DFT results

## Ge4WSnO8 [P2/m, no. 10]
LAK results
density of states within about 0.4 eV of the Fermi energy: 0.174 states/eV per atom

## HfTa4W2C7 [R3m, no. 160]
DFT-PBEsol results
density of states within about 0.4 eV of the Fermi energy: 0.332 states/eV per atom

## LuLa4Sc3Si4 [C2/m, no. 12], -0.5% uniaxial strain along [001]
DFT-PBEsol results
density of states within about 0.4 eV of the Fermi energy: 1.089 states/eV per atom
strain energy: 0.237 meV per atom
σ_uniaxial (tensile > 0): -0.576 GPa

## AlB5N4As2 [P3m1, no. 156]
vdW-DF-cx results
density of states within about 0.4 eV of the Fermi energy: 0.288 states/eV per atom

## CuCdSnO3 [P4mm, no. 99]
rev-vdW-DF2 results
density of states within about 0.4 eV of the Fermi energy: 0.253 states/eV per atom

## NbMo3Se8 [Pmm2, no. 25], -2.25% biaxial strain in the (001) plane
r²SCAN+D3(BJ) results
remark: doubtful
density of states within about 0.4 eV of the Fermi energy: 0.257 states/eV per atom

## CaCo4O8 [R-3m]
DFT-PBEsol results
remark: doubtful
density of states within about 0.4 eV of the Fermi energy: 0.562 states/eV per atom

## TiNi4As2 [P4_2/mnm, no. 136], -1.5% uniaxial strain along [110]
DFT-PBEsol results
density of states within about 0.4 eV of the Fermi energy: 0.790 states/eV per atom
strain energy: 1.596 meV per atom
σ_uniaxial (tensile > 0): -2.826 GPa

## LiMn2S4 [Fd-3m, no. 227]
DFT (LDA) results
remark: doubtful
density of states within about 0.4 eV of the Fermi energy: 0.487 states/eV per atom
spin polarization P close to the Fermi level: -82.99 %

## AgF2, sheet
DFT-r2SCAN results
density of states within about 0.4 eV of the Fermi energy: 0.599 states/eV per atom

## Fe3Co4Pt5 [Pmmm, no. 47]
DFT-PBE results
density of states within about 0.4 eV of the Fermi energy: 0.890 states/eV per atom
spin polarization P close to the Fermi level: -49.71 %
largest single-site spin moment (m_max): 3.078 μ_B

## Ca2OsO4 [Cmce, no. 64]
DFT-PBEsol results
density of states within about 0.4 eV of the Fermi energy: 0.416 states/eV per atom
spin polarization P close to the Fermi level: -5.66 %
largest single-site spin moment (m_max): 0.345 μ_B

## Zr10AlGaPb6 [P-31m]
DFT-PBEsol results
density of states within about 0.4 eV of the Fermi energy: 0.613 states/eV per atom

## Fe4TeSO12 [Cmmm, no. 65]
DFT-PBEsol results
density of states within about 0.4 eV of the Fermi energy: 0.512 states/eV per atom
spin polarization P close to the Fermi level: -49.51 %
largest single-site spin moment (m_max): 2.396 μ_B

## Y5Si3C [P6_3/mcm, no. 193], +3.6% uniaxial strain along [1-100], other dimensions held
DFT-r2SCAN results
remark: doubtful: the average over energy may be far from the value at the Fermi level itself, and can even change the other way
density of states within about 0.4 eV of the Fermi energy: 0.505 states/eV per atom

## PbHf3Se8 [Cmmm]
DFT-r2SCAN results
density of states within about 0.4 eV of the Fermi energy: 0.392 states/eV per atom

## Cu3In5Sn3Sb [Amm2, no. 38], +0.8% uniaxial strain along [010]
DFT-PBEsol results
density of states within about 0.4 eV of the Fermi energy: 0.411 states/eV per atom
strain energy: 0.108 meV per atom
σ_uniaxial (tensile > 0): 0.245 GPa

## Hf5ZrN6 [C2/m], -3% biaxial strain in the (001) plane
DFT-PBE results
density of states within about 0.4 eV of the Fermi energy: 0.281 states/eV per atom

## ReMoO5 [Cc, no. 9], at 2 GPa
DFT-r2SCAN results
remark: doubtful: the average over energy may be far from the value at the Fermi level itself, and can even change the other way
density of states within about 0.4 eV of the Fermi energy: 0.348 states/eV per atom

## Hf2RuNi [Immm, no. 71]
DFT (LDA) results
density of states within about 0.4 eV of the Fermi energy: 0.772 states/eV per atom

## V2AlO4 [I41/amd], -1.5% biaxial strain in the (001) plane
DFT (LDA) results
remark: doubtful
density of states within about 0.4 eV of the Fermi energy: 0.400 states/eV per atom

## BiAsPI [P3m1], at 1 GPa
PBE+D3 results
density of states within about 0.4 eV of the Fermi energy: 0.383 states/eV per atom

## PtNi6CuAl8 [Pmmm, no. 47]
DFT-PBE results
density of states within about 0.4 eV of the Fermi energy: 0.353 states/eV per atom

## Ta4WTiC6 [C2/m], +1.2% biaxial strain in the (100) plane
DFT (LDA) results
density of states within about 0.4 eV of the Fermi energy: 0.340 states/eV per atom